DFT results

| formula | symmetry | system | theory | remark | surface formation energy [J m-2] |
|---|---|---|---|---|---|
| ordered Ga0.5Al0.5P (100) | #115 | film 17.3 angstroms in thickness | LDA | - | 1.05 |
| FePdSi2 (001) | #4 | film 14.0 angstroms in thickness | PET-OMat-S (machine-learned potential) | - | 1.51 |
| Cd3S2Se (010) | #44 | film 18.8 angstroms in thickness | Stillinger-Weber (force field) | - | 0.90 |
| RhCo (11-20) | #166 | film 7.9 angstroms in thickness | LDA (VWN) | doubtful: it includes the strain energy of another functional's geometry | 2.77 |
| PtNi2Cu2Al5 (11-20) | #156 | film 7.9 angstroms in thickness | SevenNet-l3i5 (machine-learned potential) | - | 1.33 |
| TaWGe2Si2 (010) | #38 | film 7.0 angstroms in thickness | PBEsol | - | 2.21 |
| PtCu (10-11) | #166 | film 4.6 angstroms in thickness | SevenNet-0 (machine-learned potential) | - | 1.52 |
| antifluorite Mg2Pb (110) | - | film 4.9 angstroms in thickness | SevenNet-0 (machine-learned potential) | - | 0.43 |